Calculated properties

gas-phase ligand exchange SiI₂(CH₃)(N(CH₃)₂) + HI → SiI₃N(CH₃)₂ + CH₄ by ωB97X-D3(BJ) => Si–C interatomic distance for the bond that reacts in the first reactant 1.85 Å, Si–C Mayer bond order in the first reactant (reacting bond) 1.20, first reactant's Hirshfeld charge on silicon 0.32 e, H–I interatomic distance for the bond undergoing reaction in the second reactant 1.61 Å, H-I Mayer BO (reacting bond, reactant 2) 0.99
aqueous TS2 of Si-C bond dissociation in Si(OH)₃-CH₃ (low-k organosilicate cluster) by HF, 6 further explicit waters, etchant at 1 mol/L, associative path; at this point: Si-C breaks and 3 H transfers by B3LYP-D4/C-PCM => Si(central)–C(leaving) bond length 2.221 Å, magnitude of the imaginary wavenumber 1370 cm^-1
the first transition state in the aqueous cleavage of the Si-C bond of Si(OSiH3)2(OH)-CH3 (a cluster model of a low-k organosilicate) by HF with H3O⁺, 3 further explicit waters, etchant at 1 mol/L, its parts already together, associative path; at this point: Si-F forms and 3 H transfers by B3LYP-D4/C-PCM => Si(central)–C(leaving) bond length 1.837 Å, magnitude of the imaginary wavenumber 253 cm^-1, internuclear distance of the nascent Si–F bond 2.283 Å, ∠(forming bond, bond to LG) 85 deg
gas-phase reaction SiCl(CH₃)(OH)₂ + H₂O → SiCl(OH)₃ + CH₄ by ωB97X-D3(BJ) => Si–C interatomic distance for the bond that reacts in the first reactant 1.84 Å, Si–C Mayer bond order in the first reactant (reacting bond) 1.17, first reactant's Hirshfeld charge on silicon 0.48 e, H–O interatomic distance for the bond undergoing reaction in the second reactant 0.96 Å, H-O Mayer BO (reacting bond, reactant 2) 1.00
first-order saddle point on the gas-phase protolysis pathway from SiCl(CH₃)(OCH₃)₂ + CH₃OH to SiCl(OCH₃)₃ + CH₄, singlet path by ωB97X-D3(BJ) => Si-C distance (breaking bond) 2.12 Å, MBO of the breaking Si–C bond 0.75, H-O distance (breaking bond) 1.15 Å, MBO of the breaking H–O bond 0.49, distance between the Si and O atoms of the bond being made 1.80 Å, Mayer bond order (MBO) of the Si–O bond being formed 0.73
the second transition state in the aqueous cleavage of the Si-C bond of Si(OH)F2-CH3 (a cluster model of a low-k organosilicate) by HF with H3O⁺, 3 further explicit waters, etchant at 1 mol/L, its parts already together, associative path; at this point: Si-O forms, Si-C breaks and H transfer by B3LYP-D4/C-PCM => Si(central)–C(leaving) bond length 2.022 Å, magnitude of the imaginary wavenumber 1132 cm^-1, internuclear distance of the nascent Si–O bond 3.079 Å, ∠(forming bond, bond to LG) 58 deg
gas-phase ligand-exchange reaction SiBr₄ + In(CH₃)₃ → SiBr₃CH₃ + In(CH₃)₂Br by ωB97X-D3(BJ) => Si-C bond length in the first product (bond formed by the reaction) 1.84 Å, MBO(Si–C) for the new bond in the first product 1.20, charge on Si in the first product from Hirshfeld population analysis 0.30 e, r_In–Br (new bond in product 2) 2.49 Å, Mayer's bond order for the new indium-bromine bond in the second-listed product 0.93, In Hirshfeld charge (product 2) 0.59 e
first-order saddle point on the gas-phase ligand-exchange pathway from Rh(CH₂CHCH₂)(CO)₂ + SiCl(CH₃)₃ to RhCl(CO)₂ + Si(CH₂CHCH₂)(CH₃)₃, singlet path, step 2 of 2 by ωB97X-D3(BJ) => r(Si–C) for the bond made in the reaction 2.12 Å, bond order (Mayer) of the Si–C bond formed on going from reactants to products 0.67
gas-phase ligand-exchange intermediate (reactants Pt(CH₂CHCH₂)₂ + SiCl(CH₃)₃, products Pt(CH₂CHCH₂)Cl + Si(CH₂CHCH₂)(CH₃)₃), singlet, whose only reacting bonds are the old Pt-C and the new Pt-Cl by ωB97X-D3(BJ) => r(Si–C) for the bond made in the reaction 3.01 Å, bond order (Mayer) of the Si–C bond formed on going from reactants to products 0.13
reactant complex of the gas-phase reaction MoH2Cp2 + Si(NH2)(OSiH3)3 → MoH2(NH2)Cp + Si(OSiH3)3(cyclo[CHCHCHCHCH]), singlet; second reactant: a molecular model of an amino group on oxide; surface modeled: silicon oxynitride by ωB97X-D3(BJ) => r(Si–C) for the bond made in the reaction 3.86 Å, bond order (Mayer) of the Si–C bond formed on going from reactants to products 0.00
intermediate in the aqueous cleavage of the Si-C bond of SiF3-CH=CH2 (a cluster model of a low-k film, as made or after a plasma) by acid hydrolysis with H3O⁺, 3 further explicit waters, etchant at 1 mol/L, associative path; at this point: adduct by B3LYP-D4/C-PCM => Si(central)–C(leaving) bond length 1.848 Å, silicon–oxygen distance in the new bond 2.007 Å, angle of the new bond relative to the bond to the leaving group 87 deg
gas-phase ligand-exchange reaction Si(CH₂CH₃)₂(CH₃)₂ + Zn(C₂H₅)₂ → Si(CH₂CH₃)₃(CH₃) + Zn(C₂H₅)(CH₃) by ωB97X-D3(BJ) => Si–C interatomic distance for the bond that reacts in the first reactant 1.88 Å, Si–C Mayer bond order in the first reactant (reacting bond) 1.14, first reactant's Hirshfeld charge on silicon 0.38 e, Zn–C interatomic distance for the bond undergoing reaction in the second reactant 1.96 Å, Zn-C Mayer BO (reacting bond, reactant 2) 0.97, Hirshfeld atomic charge q(Zn) in the second reactant 0.48 e